Simulation summary

formula  space group  method  ρ_calc [g cm⁻³]  average nearest-neighbor distance ⟨d_NN⟩ [angstrom]  length of lattice vector a [angstrom]  shortest interatomic distance involving Ga [angstrom]
cubic AlGa  Pm-3m, #221  PBEsol  4.628  2.825  3.262  2.825